With rev-vdW-DF2, we obtain for the reaction Al(EtCp)Cl2* → AlCl2* + (EtCp)* on Al-terminated NiAl(100) (remark: this method puts whole depositions too far uphill; an adsorbate's ring lies on the surface, and has nearly left its metal) a ΔE_rxn (species adsorbed separately) of -0.43 eV.
With optB88-vdW//rev-vdW-DF2, we obtain for SiH3SiH2SiH2* dissociation into SiH3SiH2* and SiH2* on the Si/Ti-terminated Ti5Si3(0001) surface (remark: not checked against measurements; the program warned about an electronic state; an adsorbate has partly split) a ΔE_rxn (species adsorbed separately) of -0.90 eV.
Calculations on the reaction O-H* + O-InMe2* → (O)2InMe* + CH4 (later ligand exchange; following O-H* + InMe3 → O-InMe2* + CH4; the grafted In is bonded to one O and one OH of the surface) on dimerized silicon (100)-(2×1) whose dimers each carry one hydrogen atom and one OH group, the latter always on the same side of the row (A_cell = 1.18 nm²) with r2SCAN+rVV10 (remark: not checked against measurements) yield an energy of the separated products relative to the initial state of 0.02 eV, an energy change to the adsorbed products, before desorption of -0.21 eV and a desorption energy of the gas-phase product of 0.22 eV.
With rev-vdW-DF2, we obtain for the surface reaction SiIOCH(CH3)2_ads → SiOCH(CH3)2_ads + I_ads on C54-type TiSi2(131) terminated by both Si and Ti atoms (axis convention a < b < c) (remark: not checked against measurements) a ΔE_rxn (species adsorbed separately) of -0.37 eV.
Calculations on the reaction Si-CH3 + H2S → Si-SH + CH4 of one molecule with one Si-CH3 bond in organosilicate glass (SiCOH) with one methyl group to each Si (modelled as Si22C22O33H66) (at one 1.84 Å bond picked for a low transition state, with the attacked Si bonded to 3 O and 1 C, and the leaving C to 3 H and 1 Si at angles of 111°, 111° and 112° to the bond) with PBE0-D3(BJ) on r2SCAN+rVV10 geometries (remark: the same calculation in r2SCAN+rVV10 missed its lab check on reaction energies; the glass is a bond-switching model) yield a ΔE_rxn (vs. free molecule + empty glass, by-product removed to the gas phase, negative = favourable) of -0.68 eV.
With r2SCAN+rVV10//rev-vdW-DF2, we obtain for the reaction CH3N(C)CH2CH(CH3)O* + O* → CH3N(C)CH2C(CH3)O* + OH* on Ni(111) (remark: not checked against measurements) a ΔE_rxn (species adsorbed separately) of 0.49 eV.
With r2SCAN+rVV10//rev-vdW-DF2, we obtain for the conversion of adsorbed CH3CH2I to adsorbed CH3CHI plus adsorbed hydrogen on Rh(111) covered beforehand by 1.3 hfac per nm² (1.57 nm² cell, hfac: hexafluoroacetylacetonate) (remark: not checked against measurements; the slab's lower magnetic state isn't used) a ΔE_rxn (species adsorbed separately) of -0.19 eV.
With RPBE//r2SCAN+rVV10, we obtain for the reaction O-H* + Zr(NMe2)4 → O-Zr(NMe2)3* + HNMe2 (first ligand exchange) on hydroxyl-covered β-Ga2O3(010) surface bearing 5.8 terminal and 5.8 bridging OH groups nm⁻² (in-plane supercell area 1.37 nm²) (remark: not checked against measurements; a surface atom is also pulled from its site; other bonds change too) an energy of reaction between isolated reactants and isolated products of -0.09 eV and a desorption energy of the gaseous product of -0.19 eV.
With r2SCAN+rVV10//rev-vdW-DF2, we obtain for the elementary step AlH2* → AlH* + H* on D0₂₃-type ZrAl3(110) with Al termination (remark: this method puts whole depositions too far uphill) a ΔE_rxn (species adsorbed separately) of -0.04 eV.
With HSE06-D3(BJ)//r2SCAN+rVV10 with a ωB97M-V cluster correction, we obtain for the etch step (*Ge)GeBr3 + HCl(g) → *GeH + GeBr3Cl(g) (HCl breaking the last Ge-Ge back bond; once the site has reacted with 2 Br2) on Br/Ge(100)-(2×1) with Br-Ge-Ge-Br dimers (A_cell = 1.28 nm²) (remark: not checked against measurements; includes the strain of a crowded layer; may include the relief of strain in an etched pit; other bonds change too) an E(separated products) − E(separated reactants) of -2.01 eV, a reaction energy from separated reactants to adsorbed products of -2.37 eV and a desorption energy of the gas-phase product of 0.36 eV.
With rev-vdW-DF2, we obtain for SiH2Br2* → SiH2Br* + Br* on the Si-terminated Mo5Si3(110) surface (remark: not checked against measurements) a ΔE_rxn (species adsorbed separately) of -1.10 eV.
Calculations on the reaction Ga-O-H* + Ti(OMe)4 → Ga-O-Ti(OMe)3* + MeOH (next cycle's ligand exchange; following O-H* + GaMe3 → O-GaMe2* + CH4 and then O-GaMe2* + H2O → O-GaMe(OH)* + CH4 and then O-GaMe(OH)* + H2O → O-Ga(OH)2* + CH4; the grafted Ga is bonded to one O and one OH of the surface) on OH-terminated α-cristobalite SiO2(101) with 4.9 OH nm⁻² as single silanols (A_cell = 1.63 nm²) with HSE06-D3(BJ)//r2SCAN+rVV10 (remark: not checked against measurements; the reference surface relaxed to a lower form; the starting fragment isn't quite the equation's) yield an E(separated products) − E(separated reactants) of -0.17 eV, a final-state energy with the by-product desorbed, referenced to the isolated reactants (best site found) of -0.69 eV, a reaction energy from isolated reactants to adsorbed products (before desorption) of -1.25 eV and a desorption energy of the gas-phase product of 1.08 eV.